{"compound": "OH/H₂O (3:1) on AlN(0001), one ligand per top Al atom", "system": "recoil ejection of Al(OH) from the surface, single trajectory, recoil energy 12.62 eV, whole Al(OH) group kicked along the outward surface normal, 3 Al–N bonds to the surface, group's Al atom 2.28 Å below the topmost atom, 1.00 nm² cell, 0 K", "method": "r2SCAN molecular dynamics", "remark": "may be off, as the trajectory didn't conserve energy well", "magnetic moment within the Al(OH)'s atomic spheres (at 7.32 fs) [μB]": 0.00, "magnetic moment within the Al(OH)'s atomic spheres (at 15.16 fs) [μB]": 0.00, "magnetic moment within the Al(OH)'s atomic spheres (at 24.03 fs) [μB]": 0.00, "magnetic moment within the Al(OH)'s atomic spheres (at 37.53 fs) [μB]": 0.00, "magnetic moment within the Al(OH)'s atomic spheres (at 58.53 fs) [μB]": 0.32, "magnetic moment within the Al(OH)'s atomic spheres (at 87.03 fs) [μB]": 0.11}